Computed values

[DFT-PBEsol] Ti2Mo2CN in I-4m2, neutral Mo vacancy, 30-atom cell: average outward displacement of the defect's nearest neighbors = -0.004 Å, maximum host-atom displacement = 0.084 Å
[DFT-PBE] Ge4SnC3 in P3m1, neutral V_C defect (site 3 of 3), 32 atoms/cell: average outward displacement of the defect's nearest neighbors = 0.159 Å, maximum host-atom displacement = 0.159 Å
[DFT-PBEsol] Al4GaP3As2 in Cm, neutral V_As defect (next to 1 Al and 3 Ga), 30 atoms/cell: average outward displacement of the defect's nearest neighbors = -0.296 Å, maximum host-atom displacement = 0.368 Å
[DFT-PBEsol] alpha′-FeCo, neutral V_Fe defect, 32 atoms/cell: average outward displacement of the defect's nearest neighbors = -0.020 Å, maximum host-atom displacement = 0.023 Å
[PBE+D3(BJ)] Sn2S2TeSe in P3m1, neutral Sn-on-Te antisite (site 2 of 2), 36-atom cell: average outward displacement of the defect's nearest neighbors = 0.044 Å, maximum host-atom displacement = 0.318 Å
[PBE+D3(BJ)] rhombohedral Sb2Te3 in R-3m, neutral Te vacancy (3-fold site), under +3% of biaxial strain in the (0001) plane, 35-atom cell: average outward displacement of the defect's nearest neighbors = -0.060 Å, maximum host-atom displacement = 0.097 Å
[DFT-PBEsol] zinc-blende InAs, neutral In_As defect, 32 atoms/cell: average outward displacement of the defect's nearest neighbors = 0.110 Å, maximum host-atom displacement = 0.110 Å
[DFT-PBEsol] tantalum niobium nitride (Ta5NbN6) in P-6, neutral V_Ta defect (site 3 of 4), 36 atoms/cell: average outward displacement of the defect's nearest neighbors = 0.062 Å, maximum host-atom displacement = 0.103 Å